DFT results

## Ge1 In4 Pb3 Te4 (space group No. 6)
vdW-DF3-opt1 results
remark: doubtful: it includes the strain energy of another functional's geometry
alloy formation enthalpy from the R-3m parent compounds InGeTe and InPbTe: 3.569 meV atom⁻¹